HfZrTi2O8 (space group C222), -1.6% uniaxial strain along [001] / PBEsol / calculated E_g: 2.3 eV
tetragonal lead(II) titanate, -0.8% biaxial strain in the (001) plane / HSE03 / calculated E_g: 2.7 eV
bütschliite K2CaC2O6, -3% biaxial strain in the (10-10) plane / PBE0@PBE / calculated E_g: 7.4 eV
cubic rubidium trifluorocadmate (space group #221), +2.25% shear strain between [001] and [110] / TPSS / calculated E_g: 3.6 eV
lime (CaO) / GLLB-SC / calculated E_g: 7.3 eV; vs expt.: band gap = 6.9 eV (direct, from optical data)
Be3ZnO4 (space group #6) / PBE / calculated E_g: 3.7 eV
CaMgAsBr (space group #25) / r2SCANh / calculated E_g: 1.9 eV
CuGaOSe (space group #25), at 2 GPa / PBE+D4 / calculated E_g: 0.0 eV
vanadium difluoride (space group #136), +1% biaxial strain in the (001) plane / r2SCAN0 / calculated E_g: 4.2 eV
CoBC (space group P-6m2), at 3 GPa / WC / calculated E_g: 0.0 eV
InGa3Al2As6 (space group #156) / HSE06+D3(BJ) / calculated E_g: 1.1 eV
orthorhombic silver indium disulfide / PBEsol / calculated E_g: 0.4 eV; vs expt.: band gap = 1.96 eV (orthorhombic, single crystal)
GeSb (space group Fm-3m), +3% biaxial strain in the (001) plane, other dimensions held / RPBE+SOC / calculated E_g: 0.0 eV
Co2Ni3Si10 (space group #139), -1.5% biaxial strain in the (001) plane / PBEsol / calculated E_g: 0.0 eV
In2AlP2As (space group P3m1) / PBEsol / calculated E_g: 0.6 eV
β-MoB (space group Cmcm), at 2.5 GPa / revPBE / calculated E_g: 0.0 eV; vs expt.: MoB (β, Cmcm) at ambient pressure: band gap = 0 eV (metallic, no gap)